* LaAsTe (Pnma, #62): r2SCAN+rVV10 electron effective mass m$_n$* (density of states) 0.37 m₀, 300 K effective density of conduction-band states N$_C$ 5.7e+18 cm^-3, CB1–CB2 separation 0.00 eV, hole eff. mass 0.41 m₀, hole DOS effective mass 1.0 m₀, effective density of states in the valence band at 300 K 2.6e+19 cm^-3
* YAgAu4 (P6/mmm): r2SCAN Y 4d PDOS per atom integrated over occupied states 2.1, centroid of the occupied Y 4d PDOS (E$_F$ = 0) -3.08 eV, Ag 4d PDOS per atom integrated over occupied states 9.8, centroid of the occupied Ag 4d PDOS (E$_F$ = 0) -4.60 eV, Au 5d PDOS per atom integrated over occupied states 9.7, centroid of the occupied Au 5d PDOS (E$_F$ = 0) -4.42 eV
* IrIn$_6$Sb$_2$ (P-62m, #189): r2SCAN+rVV10 width of the hyperbolic region 0.00 eV, avg. Im ε$_{inter}$ for λ from 800 to 2500 nm 58
* Gd(CN2)Cl (P21/m): r2SCAN convex hull distance ΔE$_{hull}$ 0.0 meV per atom, cohesion energy 5.87 eV per atom, crystal density 5.29 g cm⁻³
* Cs2Ce2SnSe6 (C2/m): r2SCAN+rVV10 formation enthalpy -1.54 eV per atom
* BaAuN (C2/m, #12): r2SCAN+rVV10 electric field gradient V$_{zz}$ at Ba -8.65 ×10²¹ V/m², EFG asymmetry parameter η at the Ba site 0.64, unsigned quadrupole coupling constant (QCC) of Ba 49.4 MHz, highest Ba NQR frequency 26.3 MHz, electric field gradient V$_{zz}$ at N -1.77 ×10²¹ V/m², EFG asymmetry parameter η at the N site 0.27
* chalcopyrite silver gallium ditelluride: r2SCAN+rVV10 electric field gradient V$_{zz}$ at Te -28.5 ×10²¹ V/m², EFG asymmetry parameter η at the Te site 0.78
* YRh$_2$Pt$_3$ (Cmmm, #65): r2SCAN Drude plasma energy ħΩ_p 5.07 eV, √⟨v_F²⟩ 5.06 ×10⁵ m/s, ρ·λ 10.6 ×10⁻¹⁶ Ω m², smallest intraband plasma frequency 4.54 eV, max. plasma freq. 5.71 eV, resistivity–mean free path product along the best axis 8.35 ×10⁻¹⁶ Ω m²
* Ni$_2$AuIn$_2$ (P4/mbm, #127): r2SCAN C11 174 GPa, C12 119 GPa, C13 117 GPa, C33 116 GPa, C44 60.3 GPa, C66 41.3 GPa
* NaLi$_2$MnO$_4$ (Pmn2$_1$, #31): r2SCAN+U formation enthalpy -1.93 eV per atom
* C4H14F4N2O2V (P-1): r2SCAN+rVV10 formation enthalpy -0.98 eV per atom
* La2Pd2Ga (P4/mbm): r2SCAN Fermi-level DOS projected onto La 5d orbitals (per eV per La atom) 0.72, Fermi-level DOS projected onto La 4f orbitals (per eV per La atom) 0.11, Fermi-level DOS projected onto Pd 4d orbitals (per eV per Pd atom) 0.13, Fermi-level DOS projected onto Ga 4s orbitals (per eV per Ga atom) 0.043, Fermi-level DOS projected onto Ga 4p orbitals (per eV per Ga atom) 0.78
* YRh$_5$Sb$_2$ (Immm, #71): r2SCAN Sb 5p PDOS per atom integrated over occupied states 3.2, centroid of the occupied Sb 5p PDOS (E$_F$ = 0) -4.49 eV
* Sc$_4$AlC$_2$S (P-6m2, #187): r2SCAN ⟨q$_{Bader}$⟩(Sc) 1.70 e, ⟨q$_{Bader}$⟩(Al) -1.04 e, ⟨q$_{Bader}$⟩(C) -2.20 e, ⟨q$_{Bader}$⟩(S) -1.38 e
* Mg$_2$MoRu (P4mm, #99): r2SCAN avg. Im ε$_{inter}$ for λ from 800 to 2500 nm 27
* C18H13Cl2NO3 (P-1): r2SCAN+SOC spin splitting ΔE$_{VB}$ 0.00 meV, valence-band linear Rashba/Dresselhaus spin-splitting coefficient 0.00 eV Å, CB spin splitting 0.00 meV, coefficient α of the linear-in-k spin splitting in the conduction band 0.00 eV Å